DFT results

With PBEsol, we obtain for a V(La)× center in CaLaRh2 intermetallic (P4/mmm) (32-site supercell, all Δμ = 0 relative to the elemental phases) a formation energy of 3.94 eV.

Calculations on Ni6Pt2Fe6CoMn (Cm) with r2SCAN yield a volume of 12.1 Å³/atom.

Calculations on a V(N)× center in ordered In0.5Ga0.5BN2 (I-42m) (32 atoms/cell) with OFR2 (remark: doubtful: the moment doesn't fit the electron count, so bands are partly filled on this k-mesh) yield a net spin moment of the cell of 0.785 μB and a largest spin moment on one atom of 0.129 μB.

Calculations on filled beta-Mn-type Pd2Mo3N(001) (film thickness 8.5 Å) with HSE06 yield a density of states within about 0.2 eV of the Fermi level of 0.528 states/eV per atom.

Calculations on the (110) surface plane of YAgCu intermetallic (I4mm) (film thickness 7.5 Å) with PBEsol yield a work function of 3.55 eV.

With PET-MAD-S 1.6 (machine-learned potential), we obtain for a neutral Al-on-In antisite in In2GaAl2N5 (I-4m2) (50-atom cell, from the pure elements) a formation energy of -3.07 eV.

With r2SCAN, we obtain for Hf2SSe3 (P2/m) a hole mass (harmonic mean over directions) of 0.287 m_e.

With LDA, we obtain for aluminum carbide (Al2C) (P-3m1) (remark: doubtful: it includes the strain energy of another functional's geometry) a formation energy of -0.03 eV/atom.